Computed values

r2SCAN-L gives PtLiZn (space group I4mm) a ΔH$_f$ of -0.51 eV atom⁻¹.

PBEsol gives Ca$_3$PtO$_4$ (space group I4/mmm) a ΔH$_f$ of -2.28 eV atom⁻¹.

r2SCAN gives ordered TiIn$_{0.5}$Al$_{0.5}$ (space group I$\bar{4}$m2) a ΔH$_f$ of -0.28 eV atom⁻¹.

OFR2 predicts that YGe$_2$ (space group I4/mmm) has a ΔH$_f$ of -0.43 eV atom⁻¹.

r2SCAN predicts that ordered AgIn$_{0.5}$Ga$_{0.5}$ (space group P4/mmm) has a ΔH$_f$ of 0.06 eV atom⁻¹.

LDA predicts that B2 TiAl (remark: doubtful: it includes the strain energy of another functional's geometry) has a ΔH$_f$ of -0.28 eV atom⁻¹. Experimentally, TiAl (P4/mmm) has a formation enthalpy of -75 kJ/mol, or -0.39 eV/atom.

HSE06 gives MnCoSe$_2$ (space group P$\bar{4}$m2) (remark: doubtful: it includes the strain energy of another functional's geometry) a ΔH$_f$ of -0.59 eV atom⁻¹.

GAM predicts that HfTa$_2$CN$_2$ (space group Immm) has a ΔH$_f$ of -0.41 eV atom⁻¹.